Formula, Space group, Case, Method, Remark, Result
monoclinic HfO2, P21/c, "Be on Hf's site, charge -2, Be relaxed off the site, like an interstitial beside a vacancy, no free-carrier scattering, 1e20 defects/cm³, averaged over directions", HSE06 (partly with r2SCAN force constants) + T-matrix and Boltzmann transport, the same calculation in r2SCAN missed its lab check on dopants that give free carriers; the defect's scattering is probably a little low; the host's anharmonic force constants fit less well than usual, lattice thermal conductivity at 300 K (free paths limited by boundaries to 20 nm) 4.50 W/(m K); lattice thermal conductivity at 300 K (free paths limited by boundaries to 100 nm) 6.48 W/(m K); lattice thermal conductivity at 300 K (free paths limited by boundaries to 1000 nm) 8.76 W/(m K)
wurtzite AlN, P63mc, "Ga on Al's site, neutral, 1e20 defects/cm³, averaged over directions", HSE06 (partly with r2SCAN force constants) + T-matrix and Boltzmann transport, the same calculation in r2SCAN missed its lab check, lattice thermal conductivity at 300 K (with only the defect's mass change) 192 W/(m K); lattice thermal conductivity at 300 K (with only the defect's force-constant change) 329 W/(m K)
3C-SiC, F-43m, "Cr on C's site, charge +1, 3 unpaired electrons, Cr relaxed off the site, like an interstitial beside a vacancy, no free-carrier scattering, 1e20 defects/cm³", PBEsol (partly with r2SCAN force constants) + T-matrix and Boltzmann transport, the same calculation in r2SCAN missed its lab check on dopants that give free carriers; the defect's scattering is probably a little low; leaves out scattering by the defect's spin or reorientation; may not be converged in the phonon mesh, lattice thermal conductivity at 300 K (with only the defect's force-constant change) 155 W/(m K)
diamond (C), -, "O_C, neutral defect with 2 unpaired electrons", HSE06 (partly with r2SCAN force constants) + T-matrix and Boltzmann transport, "the same calculation in r2SCAN missed its lab check; leaves out scattering by the defect's spin or reorientation; from a small supercell, whose images affect the defect strongly", lattice thermal conductivity at 300 K (1e17 defects/cm³) 2600 W/(m K); lattice thermal conductivity at 300 K (1e18 defects/cm³) 2490 W/(m K); lattice thermal conductivity at 300 K (1e19 defects/cm³) 1870 W/(m K); lattice thermal conductivity at 300 K (1e20 defects/cm³) 890 W/(m K); lattice thermal conductivity at 300 K (1e21 defects/cm³) 349 W/(m K)
cubic BAs, -, "H_As, neutral charge state, relaxed off-site H configuration", HSE06 (partly with r2SCAN force constants) + T-matrix and Boltzmann transport, "the same calculation in r2SCAN missed its lab check; from a small supercell, whose images affect the defect strongly", lattice thermal conductivity at 300 K (1e17 defects/cm³) 1560 W/(m K); lattice thermal conductivity at 300 K (1e18 defects/cm³) 1170 W/(m K); lattice thermal conductivity at 300 K (1e19 defects/cm³) 399 W/(m K); lattice thermal conductivity at 300 K (1e20 defects/cm³) 104 W/(m K)
GaN, -, "F_N, 1×10²⁰ cm⁻³ neutral defects, fluorine relaxed off-site into a vacancy–interstitial-like configuration", HSE06 (partly with r2SCAN force constants) + T-matrix and Boltzmann transport, "the same calculation in r2SCAN missed its lab check; rough, as an atom is too loosely held to be harmonic", lattice thermal conductivity at 300 K (perpendicular to c) 78.8 W/(m K); lattice thermal conductivity at 300 K (along c) 76.6 W/(m K)
β-Ga2O3, C2/m, "C on O's site, threefold (two tetrahedral Ga neighbors) O site, charge +4, C relaxed off the site, like an interstitial beside a vacancy, no free-carrier scattering, 1e20 defects/cm³, axes b < c < a", r2SCAN + T-matrix and Boltzmann transport, "this method missed its lab check on dopants that give free carriers; the defect's scattering is probably a little low; rough, as a distortion around the defect is nearly unstable", lattice thermal conductivity at 300 K (along a) 7.45 W/(m K); lattice thermal conductivity at 300 K (along b) 11.1 W/(m K); lattice thermal conductivity at 300 K (perpendicular to a and b) 10.2 W/(m K)
zinc-blende InP, F-43m, "V on In's site, neutral, 2 unpaired electrons, 1e20 defects/cm³", PBEsol (partly with r2SCAN force constants) + T-matrix and Boltzmann transport, the same calculation in r2SCAN missed its lab check; leaves out scattering by the defect's spin or reorientation, lattice thermal conductivity at 300 K (with only the defect's mass change) 33.8 W/(m K); lattice thermal conductivity at 300 K (with only the defect's force-constant change) 33.1 W/(m K)
zinc-blende GeSi, F-43m, "O on Ge's site, ordered model, neutral, O relaxed off the site, like an interstitial beside a vacancy, 1e20 defects/cm³", r2SCAN + T-matrix and Boltzmann transport, "this method missed its lab check; the real, disordered material conducts heat much less well", lattice thermal conductivity at 300 K (with only the defect's mass change) 86.3 W/(m K); lattice thermal conductivity at 300 K (with only the defect's force-constant change) 29.7 W/(m K)
rutile SnO2, -, "Li_Sn, direction-averaged, defect charge -3, carrier-phonon scattering not included", HSE06 (partly with r2SCAN force constants) + T-matrix and Boltzmann transport, the same calculation in r2SCAN missed its lab check on dopants that give free carriers; the defect's scattering is probably a little low, lattice thermal conductivity at 300 K (1e17 defects/cm³) 47.7 W/(m K); lattice thermal conductivity at 300 K (1e18 defects/cm³) 47.4 W/(m K); lattice thermal conductivity at 300 K (1e19 defects/cm³) 44.5 W/(m K); lattice thermal conductivity at 300 K (1e20 defects/cm³) 30.6 W/(m K); lattice thermal conductivity at 300 K (1e21 defects/cm³) 12.6 W/(m K)
bixbyite In2O3, #206, "Ni_In, S6 site of the In sublattice, net charge +1, 1x10^20 defects per cm^3, ignoring scattering by free electrons and holes", PBEsol (partly with r2SCAN force constants) + T-matrix and Boltzmann transport, the same calculation in r2SCAN missed its lab check on dopants that give free carriers; the defect's scattering is probably a little low; the change in the bonds probably reaches beyond the atoms calculated, lattice thermal conductivity at 300 K (free paths limited by boundaries to 20 nm) 3.38 W/(m K); lattice thermal conductivity at 300 K (free paths limited by boundaries to 100 nm) 5.62 W/(m K); lattice thermal conductivity at 300 K (free paths limited by boundaries to 1000 nm) 9.45 W/(m K)
zinc-blende AlP, #216, "O_i, q = -2, without phonon-carrier scattering", HSE06 (partly with r2SCAN force constants) + T-matrix and Boltzmann transport, the same calculation in r2SCAN missed its lab check on dopants that give free carriers; the defect's scattering is probably a little low, lattice thermal conductivity at 300 K (1e17 defects/cm³) 105 W/(m K); lattice thermal conductivity at 300 K (1e18 defects/cm³) 103 W/(m K); lattice thermal conductivity at 300 K (1e19 defects/cm³) 90.3 W/(m K); lattice thermal conductivity at 300 K (1e20 defects/cm³) 49.5 W/(m K); lattice thermal conductivity at 300 K (1e21 defects/cm³) 18.4 W/(m K)
ZnO, -, "Zr_Zn, direction-averaged, defect charge +2, carrier-phonon scattering not included", HSE06 (partly with r2SCAN force constants) + T-matrix and Boltzmann transport, the same calculation in r2SCAN missed its lab check on dopants that give free carriers; the defect's scattering is probably a little low; the change in the bonds probably reaches beyond the atoms calculated, lattice thermal conductivity at 300 K (1e17 defects/cm³) 54.1 W/(m K); lattice thermal conductivity at 300 K (1e18 defects/cm³) 53.3 W/(m K); lattice thermal conductivity at 300 K (1e19 defects/cm³) 48.6 W/(m K); lattice thermal conductivity at 300 K (1e20 defects/cm³) 33.7 W/(m K); lattice thermal conductivity at 300 K (1e21 defects/cm³) 14.7 W/(m K)
c-BN, -, "H_N, q = +1, 1 unpaired spin, defect density 1e20 cm⁻³, without phonon-carrier scattering", HSE06 (partly with r2SCAN force constants) + T-matrix and Boltzmann transport, "the same calculation in r2SCAN missed its lab check on dopants that give free carriers; the defect's scattering is probably a little low; leaves out scattering by the defect's spin or reorientation; from a small supercell, whose images affect the defect strongly", lattice thermal conductivity at 300 K (with only the defect's force-constant change) 288 W/(m K)
beta-Si3N4, P63/m, "vacancy on Si's site, charge -4, no free-carrier scattering, 1e20 defects/cm³, averaged over directions", HSE06 (partly with r2SCAN force constants) + T-matrix and Boltzmann transport, the same calculation in r2SCAN missed its lab check on dopants that give free carriers; the defect's scattering is probably a little low; this method makes the pure crystal's conductivity far too high; a lower structure may have been missed; this charge state may not be the stable one, lattice thermal conductivity at 300 K (free paths limited by boundaries to 20 nm) 15.3 W/(m K); lattice thermal conductivity at 300 K (free paths limited by boundaries to 100 nm) 27.7 W/(m K); lattice thermal conductivity at 300 K (free paths limited by boundaries to 1000 nm) 50.1 W/(m K)
diamond-cubic Ge, Fd-3m, "Se on Ge's site, neutral, 1e20 defects/cm³", PBEsol (partly with r2SCAN force constants) + T-matrix and Boltzmann transport, "the same calculation in r2SCAN missed its lab check; rough, as its electronic state depends on the k-points; the host's gap nearly or wholly closes in this functional; the force constants are rough", lattice thermal conductivity at 300 K (with only the defect's mass change) 49.8 W/(m K); lattice thermal conductivity at 300 K (with only the defect's force-constant change) 32.7 W/(m K)